Q: What does r2SCAN meta-GGA give for TmP5 (space group P21/m) (at 300 K)?
A: The third-order anharmonic force in classically sampled thermal configurations as a percent of the harmonic force is 16, the 100 × τ_4ph⁻¹/τ_total⁻¹ for heat-carrying modes is 3 and the percent of lattice heat conduction due to interband phonon tunneling is 1.